When K4Cu3F8 (I4/mmm) is calculated with r²SCAN (remark: the magnetic order is undecided), the total magnetic moment per atom is 0.07 μ_B/atom. When Cs5Tl4I9 (I4/mmm) is calculated with GGA-PBE, the total magnetic moment per atom is 0.00 μ_B/atom. We ran r2SCAN+rVV10 on AgCu3S5 (P-6m2) and found that its total magnetic moment per atom is 0.00 μ_B/atom. We ran GGA-PBE on β-tridymite-type BeF2 (P63/mmc) and found that its total magnetic moment per atom is 0.00 μ_B/atom. We ran GGA-PBE on Sc4TiNi2Si (Ima2) and found that its total magnetic moment per atom is 0.00 μ_B/atom. We ran GGA-PBE on Cs4Pb4Sn5 (Cm) and found that its total magnetic moment per atom is 0.00 μ_B/atom. When LiRaBi (P6_3/mmc) is calculated with r2SCAN+rVV10, the total magnetic moment per atom is 0.00 μ_B/atom. We ran r2SCAN+rVV10 on RbFeSBr2 (Pbcm) and found that its total magnetic moment per atom is 0.00 μ_B/atom. We ran LAK on Cs2P3 (Fmmm) and found that its total magnetic moment per atom is 0.00 μ_B/atom. When U3TiSb5 (P6_3/mcm) is calculated with r2SCAN+rVV10, the total magnetic moment per atom is 0.91 μ_B/atom. When Rb2K4S3 (Ama2) is calculated with r²SCAN, the total magnetic moment per atom is 0.00 μ_B/atom. When CsNbCl6 (R-3m) is calculated with r2SCAN+rVV10, the total magnetic moment per atom is 0.00 μ_B/atom. We ran r²SCAN on Sr2OsH6 (Fm-3m) and found that its total magnetic moment per atom is 0.00 μ_B/atom. We ran r²SCAN on NiB7P9 (P3m1) (remark: the magnetic order is undecided) and found that its total magnetic moment per atom is 0.02 μ_B/atom. We ran r2SCAN+U on NaMnPO4 (R-3) and found that its total magnetic moment per atom is 0.00 μ_B/atom. When Na2ZnS2 (I-42d) is calculated with r2SCAN+rVV10, the total magnetic moment per atom is 0.00 μ_B/atom. When TiVO4 (I-4m2) is calculated with r²SCAN, the total magnetic moment per atom is 0.17 μ_B/atom. We ran r2SCAN+rVV10 on RhTi3Te5 (R3m) and found that its total magnetic moment per atom is 0.00 μ_B/atom. We ran GGA-PBEsol on TiV2H6 (I4/mmm) and found that its total magnetic moment per atom is 0.00 μ_B/atom. When Ag2MnSnTe4 (I-42m) is calculated with r²SCAN, the total magnetic moment per atom is 0.00 μ_B/atom. When LiTiF4 (I4_1md) is calculated with r²SCAN, the total magnetic moment per atom is 0.00 μ_B/atom. When ThUAs2 (R-3m) is calculated with r²SCAN (remark: the magnetic order is undecided), the total magnetic moment per atom is 0.66 μ_B/atom. We ran r²SCAN on VMo2Re (Immm) and found that its total magnetic moment per atom is 0.00 μ_B/atom. When ZrBr (P21/m) is calculated with GGA-PBE, the total magnetic moment per atom is 0.00 μ_B/atom. When CaPbP2Se6 (P2_1) is calculated with r2SCAN+rVV10, the total magnetic moment per atom is 0.00 μ_B/atom. We ran r2SCAN+U on CsFeO2 (Cc) and found that its total magnetic moment per atom is 0.00 μ_B/atom. When K2NaInP2 (Ibam) is calculated with r2SCAN+rVV10, the total magnetic moment per atom is 0.00 μ_B/atom. We ran r²SCAN on SmZrSb (I4/mmm) (remark: 4f moments left out; the magnetic order is undecided) and found that its total magnetic moment per atom is 0.17 μ_B/atom. When SnIF (P4/nmm) is calculated with r²SCAN, the total magnetic moment per atom is 0.00 μ_B/atom. When EuMgPd2 (Fm-3m) is calculated with GGA-PBE, the total magnetic moment per atom is 0.00 μ_B/atom. When OsSbAs (P212121) is calculated with r²SCAN, the total magnetic moment per atom is 0.00 μ_B/atom. When Ra2AcSbO6 (P-3m1) is calculated with r2SCANh, the total magnetic moment per atom is 0.00 μ_B/atom.